Simulation summary

gallium bismuth oxide (GaBiO4) [P3_121]; MACE-MPA-0 (machine-learned potential); energy of formation: -1.19 eV per atom
TaNbSb2 [P1], P1 order; PET-OMat-S+D3(BJ) (machine-learned potential); energy of formation: -0.08 eV per atom
4H-SiC [P6_3mc], starting from the P63mc structure; DFT (r2SCAN) (remark: doubtful: it includes the strain energy of another functional's geometry); energy of formation: -0.36 eV per atom [observed: formation enthalpy = -0.345 eV/atom (4H)]
copper yttrium chloride (CuYCl4) [P2/m]; DFT (r2SCAN) (remark: doubtful: it includes the strain energy of another functional's geometry); energy of formation: -1.86 eV per atom